Computed values

Crystal & System & Theory & Remark & Result \\
\hline
GaN(101̄0) (clean surface) & surface N atom (bonded to 3 Ga, and to Si of the adsorbate; 0.1 Å above the adsorbate-free surface's top heavy atom) beside reacted SiHMe3 (split into C2H7Si (on N) and CH3 (on Ga)), surface coverage 1.01 nm⁻² & HSE06 ΔSCF on r2SCAN+rVV10 geometries & its lab check passed, but had no case like this; other products may be lower & N 1s BE (vs. E_vac of the adsorbate-free surface, one-point calibration to experiment) 402.37 eV; ΔBE(N 1s) vs. the substrate peak 0.58 eV \\
bare monoclinic HfO2(-111) & N atom (in C6H4N3; bonded to C and N, and to Hf of the surface) of reacted benzotriazole (split into C6H4N3 (on Hf) and H (on O)), coverage 0.76 per nm² & PBEsol ΔSCF on r2SCAN+rVV10 geometries & its lab check passed, but had no case like this; other products may be lower & N 1s BE (vs. E_vac of the adsorbate-free surface, one-point calibration to experiment) 404.53 eV \\
F/a-SiO₂ at 4.1 F atoms nm⁻² & N atom (bonded to 3 H, and to Si of the surface; donating an H bond to F) of intact adsorbed NH3, surface coverage 0.69 nm⁻² & r2SCAN ΔSCF on r2SCAN+rVV10 geometries & its lab check passed, but had no case like this; one small patch, and a learned potential made the glass; the surface is metastable, as it has a lower form & N 1s BE (vs. E_vac of the adsorbate-free surface, one-point calibration to experiment) 407.39 eV \\